Simulation summary

Compound & Symmetry & Theory & Result \\
\hline
Al2Te3 & Cc & r²SCAN+rVV10 & elastic stiffness C11 49.0 GPa; elastic stiffness C12 18.1 GPa; elastic stiffness C13 12.0 GPa; elastic stiffness C22 53.6 GPa; elastic stiffness C23 14.1 GPa; elastic stiffness C33 79.5 GPa \\
La8ZnIn2 & C2/m & DFT (r2SCAN) & elastic stiffness C11 42.9 GPa; elastic stiffness C12 26.3 GPa; elastic stiffness C13 24.7 GPa; elastic stiffness C22 61.7 GPa; elastic stiffness C23 30.0 GPa; elastic stiffness C33 54.3 GPa \\
B4 Bi1 Ga3 O12 & R32 & DFT (r2SCAN) & elastic stiffness C11 363 GPa; elastic stiffness C12 205 GPa; elastic stiffness C13 112 GPa; elastic stiffness C33 230 GPa; elastic stiffness C44 59.4 GPa; elastic stiffness C14 13.8 GPa \\
Ag4Te2SeS5 & Amm2 & r²SCAN+rVV10 & elastic stiffness C11 68.7 GPa; elastic stiffness C12 7.6 GPa; elastic stiffness C13 28.5 GPa; elastic stiffness C22 39.5 GPa; elastic stiffness C23 8.8 GPa; elastic stiffness C33 27.9 GPa \\